Calculated properties

double perovskite FeCa<sub>2</sub>SbO<sub>6</sub>
functional: spin-polarised G₀W₀@r2SCAN (with PBEsol+U's spin-orbit coupling added)
exchange splitting of the conduction band edge from G0W0 on top of r2SCAN including spin-orbit coupling: 0.00 eV
G0W0 quasiparticle band gap including spin-orbit coupling (r2SCAN starting point): 3.47 eV
E(lowest empty d) − E<sub>CBM</sub> (G₀W₀/r²SCAN + SOC): 0.00 eV